Simulation summary

Crystal; System; Theory; Remark; Result
TiN(111) covered by 2/3 ML O + 1/3 ML OH, both on the N sites that continue the bulk lattice; "C atom (bonded to 3 H and O; one of 4 alike) of intact adsorbed Hf(OMe)4, coverage = 1.08/nm2"; r2SCAN on r2SCAN+rVV10 geometries; "an idealized termination; the hole is probably overscreened in this small cell"; "Bader charge of C with the core hole (hole charge included) -0.67 e; change in adsorbate Bader electron population from the ground state to the core-hole state (overestimates electron transfer) 0.57"
α-cristobalite SiO2(101) with 4.9 single silanols per nm²; "C atom (in a molecule with no bond to the surface; bonded to 4 C; one of 2 alike) of intact adsorbed 2,2,6,6-tetramethyl-3,5-heptanedione (enol), coverage 0.61 per nm²"; r2SCAN on r2SCAN+rVV10 geometries; -; "Bader charge on C in the ground state 0.09 e; Bader charge of C with the core hole (hole charge included) -1.01 e; change in adsorbate Bader electron population from the ground state to the core-hole state (overestimates electron transfer) 0.05; initial-state C 1s CLS range over like atoms (max − min) 0.05 eV"
hydroxyl-covered monoclinic HfO2(-111) with OH densities of 2.3 nm⁻² (terminal) and 2.3 nm⁻² (bridging); "C atom (bonded to H, N and C; one of 2 alike) of intact adsorbed pyridine, coverage = 0.76/nm2"; r2SCAN on r2SCAN+rVV10 geometries; -; "Bader charge on C in the ground state 0.48 e; Bader charge of C with the core hole (hole charge included) -0.72 e; change in adsorbate Bader electron population from the ground state to the core-hole state (overestimates electron transfer) 0.12"
bare, unpassivated (0001) surface of the α polymorph of Al2O3; C atom (bonded to 3 H and O) of intact adsorbed MeOH, coverage = 0.73/nm2; r2SCAN on r2SCAN+rVV10 geometries; -; "Bader charge on C in the ground state 0.37 e; Bader charge of C with the core hole (hole charge included) -0.61 e; change in adsorbate Bader electron population from the ground state to the core-hole state (overestimates electron transfer) 0.12"